methylated amorphous SiO2 (a model of SiOCH), with 2.8 Si-CH3 and 1.4 OH per nm², tetrakis(ethylmethylamido)hafnium adsorbed, 1.45 nm² cell by transition-state theory on rev-vdW-DF2//r2SCAN+rVV10 (remark: not checked against measurements; one patch of a glass that a learned potential made; the slab may have a lower form) => Arrhenius activation energy of molecular desorption (250 °C) 0.90 eV, log10 of the rate constant of molecular desorption in s⁻¹ (150 °C) 9.6, log10 of the rate constant of molecular desorption in s⁻¹ (250 °C) 11.7, log10 of the rate constant of molecular desorption in s⁻¹ (350 °C) 13.1